Formula, Symmetry, Functional, Remark, Energy of mixing from Pt and Ir in the Fm-3m structure [meV/atom]
Ir3Pt, "Pm-3m, #221", PBEsol, doubtful: it includes the strain energy of another functional's geometry, 101.4
IrPt, "P4/mmm, #123", r2SCAN, doubtful: it includes the strain energy of another functional's geometry, 117.3